Computed values

Q: What does r2SCAN molecular dynamics give for the recoil ejection of HfBr from the surface of (-111) facet of monoclinic HfO₂, bare before replacement of O by 2 Br at 3.1 nm⁻² (outward-normal kick to the whole HfBr group incl. shared ligands, 4 Hf-O, 1 Hf-Br and 1 Br-Hf bonds to the surface, Hf 2.50 Å below the highest atom, 1.31 nm² cell, 0 K, one trajectory, 27.44 eV recoil)?
A: The angle of its flight from the normal (as the HfBrO2 comes clear) is 27 degrees, the kinetic energy of its lateral motion (as the HfBrO2 comes clear) is 0.92 eV, the kinetic energy of its rotation and vibration (as the HfBrO2 comes clear) is 2.43 eV, the kinetic energy of the slab (as the HfBrO2 comes clear) is 3.49 eV and the largest displacement in the slab (as the HfBrO2 comes clear) is 0.73 Å.